Simulation summary

r²SCAN+rVV10 predicts that monoclinic Ge₂SSe₃ (Cm, no. 8) (remark: doubtful: it includes the strain energy of another functional's geometry) has an energy of formation of -0.30 eV per atom.
r²SCAN+D3(BJ) predicts that beta-indium monoselenide (P6₃/mmc, no. 194) has a lowest optical phonon at the zone centre (negative if imaginary) of 17.57 cm⁻¹.
PBEsol predicts that monoclinic RhCoRu₂Ni₂ (Cm, no. 8) (P = 4 GPa) has a longest distance from Rh to its first shell of neighbours of 2.629 Å and a change in volume of -1.407 %.
LDA predicts that Nb2SeS (Fmm2) (remark: doubtful: it includes the strain energy of another functional's geometry) has an energy of formation of -0.91 eV per atom.
LDA predicts that Na2SnBr4 (Cmmm) has an energy of formation of -1.46 eV per atom.
PBEsol predicts that monoclinic Hf₄Pt₂In₅ (P2/m, no. 10) (-2.25% equibiaxial strain in (001)) has a volume of 20.0 Å³ per atom.
PBEsol gives monoclinic Y₂ScAlN₄ (C2/m, no. 12) a density of 5.258 g/cm³, a mean distance to the nearest neighbour of 2.241 Å, a lattice constant a of 10.68 Å, a lattice constant b of 3.236 Å, a lattice constant c of 5.662 Å and a β of the conventional cell of 99.31 °.
HSE06 predicts that monoclinic NaAgMnTe₂ (Cm, no. 8) (P = 1.5 GPa) has a calculated band gap of 1.89 eV.